First-principles data

Task: estimate the HSE06 result for Be on Ga's site next to Ge on Ga's site in β-Ga2O3 (C2/m) (charge +1, spin 1/2, on the Ga site with 4 O at a mean 1.84 Å and the Ga site with 4 O at a mean 1.84 Å, about C1 symmetry).
Answer: net spin on all the Be atoms -0.01 electrons, net spin on all the Ga atoms -0.02 electrons, net spin on all the Ge atoms 0.00 electrons and net spin on all the O atoms 1.02 electrons

Task: estimate the r2SCAN on HSE06 geometries result for the Be-vacancy pair (Be_Ga–V_Ga) in alpha-GaN (charge -2, spin 1, about C1 symmetry).
Answer: net spin on all the Be atoms -0.01 electrons, net spin on all the Ga atoms -0.03 electrons and net spin on all the N atoms 2.03 electrons